{"formula": "sinoite (disilicon dinitride oxide)", "case": "oxygen antisite on the nitrogen site (O_N), charge -2, spin 1/2, about C1 symmetry, nucleus: Si with 1 O at 1.64 Å and 3 N at 1.71 to 1.73 Å, 3.17 Å from the atom with the most spin", "xc": "HSE06", "remark": "this charge is never the stable one", "net spin on the atom (in its Voronoi cell) [electrons]": 0.014, "net s spin on the atom (in its PAW sphere) [electrons]": 0.005, "net p spin on the atom (in its PAW sphere) [electrons]": 0.006, "net d spin on the atom (in its PAW sphere) [electrons]": 0.001}
{"formula": "MoOCl3(ads) on hex. MoSi2(10-11) (Si-term.)", "xc": "rev-vdW-DF2", "remark": "some starts fell apart, so it may be short-lived", "zero-point energy change on adsorption [eV]": 0.03, "net Bader charge on the adsorbate [e]": -1.97, "work function change on adsorption (one adsorbate per 1.07 nm²) [eV]": 0.39, "highest harmonic wavenumber of the adsorbate [cm-1]": 648}
{"formula": "wet-chemical oxidation of the Si-Ge bond in native-oxide-capped SiGe (Si(OSiH3)3-GeH3 cluster) by aqueous PAA (peracetic acid)", "case": "3 extra explicit H2O, [etchant] = 1 M, multistep oxidation pathway", "xc": "r²SCAN-D4/SMD//B3LYP-D4", "remark": "this method missed its lab check", "Gibbs energy of the reactant complex relative to the separated reactants (25 °C) [kJ/mol]": 26.8, "Gibbs energy of the intermediate relative to the separated reactants (adduct, 25 °C) [kJ/mol]": 59.1, "Gibbs energy of the second transition state relative to the separated reactants (Ge-O forms, Si-Ge breaks, O-O breaks and 2 H transfers, 25 °C) [kJ/mol]": 50.1, "Gibbs energy of the product complex relative to the separated reactants (25 °C) [kJ/mol]": -444.0}
{"formula": "hydroxylated (111)-oriented slab of bixbyite In2O3 with 3.4 bridged OH groups per nm²", "case": "surface O atom (bonded to 4 In; 1.9 Å below the surface's top heavy atom; one of 9 alike)", "xc": "r²SCAN+rVV10", "shortest bond length O-In [Å]": 2.07, "longest bond length O-In [Å]": 2.37}
{"formula": "interstitial O2 molecule in amorphous In-Ga-Zn oxide (In:Ga:Zn = 10:1:1)", "case": "at the edge of a void, where it stays an S = 1 O2 molecule at net charge 0, neither O attached to a metal, electron chemical potential at the CBM, O2 gas reservoir", "xc": "r2SCAN", "remark": "a learned potential made the glass; not checked against measurements, and a related check on crystals missed; without dispersion; one site in one model", "formation energy (charge 0) [eV]": 0.63, "formation energy (charge -1) [eV]": 0.45}
{"formula": "bare Cu(100)", "case": "ordered monolayer of the alkyne C20H38 (R-C≡CH → RCC* + ½ H2, R = octadecyl), 5.26 molecules per nm², 2 per cell", "xc": "r²SCAN+rVV10 on rev-vdW-DF2 geometries", "remark": "not checked against measurements", "reaction energy per molecule (from the uncoated surface and the gas, negative if favourable) [eV]": -2.81, "work function of the uncoated surface [eV]": 4.66}
{"formula": "gaseous NiI(NH2)", "case": "name: amidoiodonickel", "xc": "ωB97M-V//ωB97X-D3(BJ)", "remark": "not checked against measurements; probably a little low, as the bonds to iodine come out too short", "vertical electron affinity [eV]": 2.16, "anion vertical detachment energy [eV]": 2.24}
{"formula": "p(2×2)-O/Ir(111) (0.25 ML, fcc hollow)", "case": "C atom (in C9H15Pt; bonded to 3 H and Pt; 4.0 Å above the adsorbate-free surface's top heavy atom; one of 2 alike) of the adsorbed product of the step Pt(MeCp)Me3 → C9H15Pt* + H* (Pt(MeCp)Me3 dissociates at a C-H bond of the ring's methyl), surface coverage 0.98 nm⁻²", "xc": "PBEsol ΔSCF on r²SCAN+rVV10 geometries", "remark": "its lab check passed, but had no case like this; the product may have lower forms; a charge-transfer final state, so the main line may lie higher", "core-level C 1s binding energy (from the Fermi level, calibrated to one measured line) [eV]": 283.99}
{"formula": "gas-phase dissociative electron attachment e⁻ + ZrEtCl2 → ZrCl2⁻ + C2H5", "xc": "PBE0-D3(BJ)//ωB97X-D3(BJ)", "remark": "not checked against measurements", "thermochemical threshold energy at 0 K [eV]": 1.67}
{"formula": "bare AlN(10-10)", "case": "band of the Mo-Cl stretch of Cl bonded to Mo (mixed with the motion of the slab's own bonds; one mode per cell) at the reacting site after the step MoO2Cl2 → MoO2Cl* + Cl*, 0.9 nm² cell", "xc": "rev-vdW-DF2", "remark": "the product may have lower forms; less sure, as it couples to atoms that were held", "harmonic wavenumber [cm-1]": 406}
{"formula": "m-Hf0.5Zr0.5O2 (-101) slab in vacuum (P21/c, 8 cation layers)", "case": "Hf/Zr alternating plane by plane, coverage of 3 added O (as peroxide) per 35 Å² on each face", "xc": "r²SCAN+rVV10", "remark": "not checked against measurements", "change from the bulk in the spacing between cation layers 1 and 2 (counted from the surface, mean of both faces) [%]": 4.0, "change from the bulk in the spacing between cation layers 2 and 3 (counted from the surface, mean of both faces) [%]": 0.9, "change from the bulk in the spacing between cation layers 3 and 4 (counted from the surface, mean of both faces) [%]": 0.2, "change from the bulk in the spacing between cation layers 4 and 5 (counted from the surface, mean of both faces) [%]": 0.4}
{"formula": "fragmentation of adsorbed Al(C2H5)Br into AlBr and C2H5 adspecies on Al-terminated Al3Ti(110)", "xc": "optB88-vdW//rev-vdW-DF2", "remark": "this method puts whole depositions too far uphill", "reaction energy (each species adsorbed separately) [eV]": 0.46}
{"formula": "ZrO2 (polar orthorhombic, No. 29) doped with In and Nb on 3.12% and 3.12% of the cation sites respectively", "case": "cell and ions relaxed to zero stress, single Zr30InNbO64 SQS cell", "xc": "HSE06", "remark": "not checked against measurements", "theoretical band gap (counting any defect levels) [eV]": 4.8}
{"formula": "clean TiO2 anatase (101)", "case": "reaction HfCl3* → HfCl2* + Cl* (further dissociation; following HfCl4 → HfCl3* + Cl*; the grafted Hf is bonded to three O of the surface), lateral cell area of 1.16 nm²", "xc": "r²SCAN+rVV10", "Bader charge of the reacting Hf atom at the transition state [e]": 2.60, "Bader charge of the reacting Cl atom at the transition state [e]": -0.58}
{"formula": "zinc blende Ge0.5Si0.5", "case": "indium dopant on a germanium site (In_Ge), ordered cell, defect charge -1", "xc": "r2SCAN", "distance from In to Si (the 4 nearest Si) [Å]": 2.52, "stretching force constant between In and Si (the 4 nearest Si) [eV/Å²]": 7.4}
{"formula": "ruthenium boride Ru7B3", "sg": "#186", "case": "crystal structure from r2SCAN", "xc": "HSE06", "product ρλ of resistivity and mean free path (constant mean free path, along a) [×10⁻¹⁶ Ω m²]": 20.3, "product ρλ of resistivity and mean free path (constant mean free path, along c) [×10⁻¹⁶ Ω m²]": 11.2, "product ρλ of resistivity and mean free path (constant mean free path, from the conductivity's mean over directions) [×10⁻¹⁶ Ω m²]": 15.9}